We ran r2SCAN on the Zr_Si substitutional defect near the interface of Hf0.5Zr0.5O2(100) in its orthorhombic phase on amorphous SiO2 (4-coordinated site (all O) in amorphous SiO2, 1.1 Å away from interface 1) (remark: one site in one model; a metastable level in HSE06; involves a charge at which the stack's own anions bond to each other; the same calculation in HSE06 missed its lab check) and found that its defect charge transition energy (+2/+1) above the valence band edge of orthorhombic Hf0.5Zr0.5O2 is 0.87 eV.
We ran TASK on interstitial hydrogen close to the interface of o-Hf0.5Zr0.5O2(100) with amorphous Al2O3 (site in a-Al2O3 at 5.4 Å from interface no. 2, bound to 1 O in the +1 state and to 2 Al in the -1 state) (remark: one site in one model; one charge is only metastable; the same calculation in HSE06 missed its lab check) and found that its defect charge transition energy (+1/0) above the valence band edge of orthorhombic Hf0.5Zr0.5O2 is 5.28 eV.